Computed values

According to MACE-MPA-0+D3(BJ) (machine-learned potential), ZrSnO4 (space group I4_1/a) has a highest zone-centre vibration of the computed cell of 700.3 cm⁻¹.
According to PBE, Ag2BrCl (space group P4/mmm) has a highest zone-centre vibration of the computed cell of 141.8 cm⁻¹ and an energy of mixing from AgBr and AgCl in the Fm-3m structure of 4.332 meV/atom.
At the PBE level, In2SiGeO7 (space group Cm) shows a highest zone-centre vibration of the computed cell of 1041 cm⁻¹ and an energy of mixing from In2Ge2O7 and In2Si2O7 in the C2/m structure of 4.866 meV/atom.
According to r²SCAN, a sheet of SnZrS2Se2 has a highest zone-centre vibration of the computed cell of 321.1 cm⁻¹.
At the PBEsol level, InGaAlBP4 (space group Cm) shows a highest zone-centre vibration of the computed cell of 669.5 cm⁻¹ and an energy of mixing from Ga2AlBP4 and In2AlBP4 in the Cm structure of 4.869 meV/atom.
At the MACE-MPA-0 (machine-learned potential) level, Sc3BiO4Se2 (space group Amm2) shows a highest zone-centre vibration of the computed cell of 613.1 cm⁻¹.
At the PBEsol level, In2Ga2PAs2Sb (space group Pmm2) shows a highest zone-centre vibration of the computed cell of 315.0 cm⁻¹ and an energy of mixing from In4PAs2Sb and Ga4PAs2Sb in the Pmm2 structure of 23.06 meV/atom.
According to r²SCAN, LaBiPb2 (space group P4/mmm) has a highest zone-centre vibration of the computed cell of 111.1 cm⁻¹.
At the PET-MAD-S 1.6+D3(BJ) (machine-learned potential) level, SbAs7S12 (space group Pm) shows a highest zone-centre vibration of the computed cell of 387.0 cm⁻¹ and an energy of mixing from Sb2S3 and As2S3 in the Pnma structure of 4.772 meV/atom.
According to LDA, hafnium titanate (space group I4_1/amd) has a highest zone-centre vibration of the computed cell of 936.6 cm⁻¹.
At the SevenNet-0 (machine-learned potential) level, CdNi2O4 (space group Fd-3m) shows a highest zone-centre vibration of the computed cell of 527.3 cm⁻¹.
According to optB88-vdW, coloradoite (mercury telluride) has a highest zone-centre vibration of the computed cell of 122.1 cm⁻¹.